1. CCHCHCCHC* → CHCCHCHC* + C* on I/Rh(111) (I precoverage = 3.0 nm⁻²), cell cross-section 1.01 nm^2: r2SCAN+rVV10//rev-vdW-DF2 (remark: the same calculation in rev-vdW-DF2 missed its lab check on clean surfaces' barriers; the slab's lower magnetic state isn't used) activation barrier relative to the adsorbed reactant 1.36 eV, E_a,rev (from separately adsorbed products) 1.45 eV, TS energy shift, covered minus clean surface, gas-referenced 0.56 eV
2. bond scission of adsorbed CH3CH(CH2)OH that gives CH3C(CH2)OH* and H* on molybdenum (110): rev-vdW-DF2 (remark: this method missed its lab check) activation barrier relative to the adsorbed reactant 0.25 eV
3. cleavage of hydrogen from surface-bound CH2C, with CHC and H both staying adsorbed, on TaSi2(10-12) terminated by silicon: optB88-vdW//rev-vdW-DF2 (remark: the same calculation in rev-vdW-DF2 missed its lab check; the surface itself rearranges) activation barrier relative to the adsorbed reactant 1.12 eV
4. CCHCHCHC* dissociation into CHCHCHC* and C* on Ru(0001): r2SCAN+rVV10//rev-vdW-DF2 (remark: the same calculation in rev-vdW-DF2 missed its lab check) activation barrier relative to the adsorbed reactant 1.73 eV
5. Mo(OH)* dissociation to MoO* and H* on Mo/Si-terminated t-MoSi2(110): r2SCAN+rVV10//rev-vdW-DF2 (remark: the same calculation in rev-vdW-DF2 missed its lab check) activation barrier relative to the adsorbed reactant 1.23 eV
6. the reaction CHCHCHC* → CCHCHC* + H* on Ni(111): rev-vdW-DF2 (remark: this method missed its lab check) activation barrier relative to the adsorbed reactant 0.52 eV
7. reaction Ti(CH3)(Cp)* → Ti(CH3)* + (Cp)* on N/Ti-terminated TiN(100): rev-vdW-DF2 (remark: this method missed its lab check; only an estimate, as no saddle converged) activation barrier relative to the adsorbed reactant 2.52 eV
8. reaction Ru(acac)(CO)* → Ru(acac)* + CO* on Al-terminated RuAl(100), acac: acetylacetonate: r2SCAN+rVV10//rev-vdW-DF2 (remark: the same calculation in rev-vdW-DF2 missed its lab check; the saddle has no imaginary mode on a rigid slab; the barrier may be too low, as DFT didn't follow the whole path) activation barrier relative to the adsorbed reactant 2.52 eV
9. the reaction HCN* → CN* + H* on Si/Ti-terminated C54-TiSi2(131) (axes a < b < c): RPBE//rev-vdW-DF2 (remark: the surface itself rearranges) activation barrier relative to the adsorbed reactant 0.67 eV
10. elementary step AlHF* → AlF* + H* at the Al/Rh-terminated (110) surface of RhAl: RPBE//rev-vdW-DF2 (remark: a bond is so stretched that an adsorbate may be little more than its pieces) activation barrier relative to the adsorbed reactant 0.02 eV
11. bond scission of adsorbed WOF2 that gives WF2* and O* on tungsten (110): optB88-vdW//rev-vdW-DF2 (remark: the same calculation in rev-vdW-DF2 missed its lab check; the barrier may be too low, as DFT didn't follow the whole path) activation barrier relative to the adsorbed reactant 0.35 eV, transition-state energy referenced to the vapour-phase reactant -4.26 eV
12. the reaction Al(C2H5)3* → Al(C2H5)2* + C2H5* on Al-terminated θ-CuAl2(001) precovered with 4.1 C2H5 per nm², 1.46 nm² cell: rev-vdW-DF2 (remark: this method missed its lab check on clean surfaces' barriers; the surface itself rearranges; the layer rearranges into a higher form than its reference, and a lower one may exist; getting through the layer probably has a higher barrier) activation barrier relative to the adsorbed reactant 0.20 eV